DFT results

Cu(acac) adsorbed on Al/Cu-terminated η2-CuAl(001) (axes b < c < a), acac: acetylacetonate / rev-vdW-DF2 / shortest bond between an Cu atom of the adsorbate and an Cu atom of the surface 2.48 Å / nearest-neighbour Cu_ads–Al_surf distance 2.50 Å / nearest-neighbour C_ads–Al_surf distance 2.15 Å / nearest-neighbour O_ads–Al_surf distance 1.77 Å / maximum C–C bond distance in the adsorbate 1.53 Å / longest intra-adsorbate Cu-O bond length 2.20 Å